Simulation summary

Nd4B4C4TeSe2 (space group Cmce) by r2SCAN+rVV10 => density 6.65 g/cc, decomposition energy ΔEd (compound minus competing phases) 50 meV atom⁻¹, DOS at EF 0.26 per eV per atom
pyrite-type Bi2Pt by r2SCAN+rVV10 => density 13.34 g/cc, decomposition energy ΔEd (compound minus competing phases) 7 meV atom⁻¹, E_coh 4.01 eV/atom, DOS at EF 0.27 per eV per atom [lab value: density 13.526 g/cm³ (pyrite, 298 K)]
NaB3As (space group P-3m1, No. 164) by r2SCAN meta-GGA => density 3.06 g/cc, decomposition energy ΔEd (compound minus competing phases) 126 meV atom⁻¹, E_coh 4.69 eV/atom
lutetium nickel boride (LuNi3B2) (space group Cmmm, No. 65) by r2SCAN meta-GGA => density 9.73 g/cc, decomposition energy ΔEd (compound minus competing phases) 15 meV atom⁻¹, E_coh 5.64 eV/atom, DOS at EF 0.51 per eV per atom